Calculated properties

Compound	Symmetry	Functional	Average volume per atom [A^3/atom]
monoclinic AlFeGa2	P2_1/c	r2SCAN	15
monoclinic FeO5PdSb	P2/m	r²SCAN+U+rVV10	11
triclinic In2MoO3	P-1	r2SCAN	16
triclinic Li7Nb12O24	P-1	r2SCAN	11
V2AsO6	Pc	r²SCAN+U	10
orthorhombic BeTe2Zn	Pna2_1	r²SCAN+rVV10	25
hexagonal AlPtSr	P-6m2	r2SCAN	25
trigonal Mn2O6Rh	P-31m	r2SCAN	9
tetragonal Br2CsMn2Sb	P-42m	r2SCAN	34
trigonal AgCPt	P-3	r2SCAN	14
hexagonal Ge5Pt4	P6_3/mmc	r2SCAN	18
orthorhombic Co2TaZr	Cmcm	PBEsol	15